Calculated properties

| Crystal | Space group | Functional | Bulk modulus B0 [GPa] |
|---|---|---|---|
| RbKTl2Au4Te4 | C2/m, no. 12 | PET-MAD-S 1.6 (machine-learned potential) | 33 |